Computed values

r2SCAN gives a Ga atom (bonded to 5 O; 3.71 Å from the defect) at an O vacancy holding one H (charge +1; as H on metal; the missing O was bonded to 3 Ga; nearest metals Ga at 1.7 Å, Ga at 1.9 Å, Ga at 2.8 Å, Ga at 2.9 Å and Ga at 3.2 Å) in amorphous Ga₂O₃ (remark: not checked against measurements; a learned potential made the glass; without the cell's charged background, about 0.2 eV higher per unit of positive charge; with the core hole its sign may differ) a Ga 1s binding energy shift in the initial-state approximation, relative to the Ga mean in the pristine film of 0.29 eV and an initial-state Ga 1s core-level shift (CLS) from the same atom's binding energy in the pristine structure of 0.10 eV.